DFT results

In2WO6 [P321] / DFT-HSE06 / calculated band gap: 4.23 eV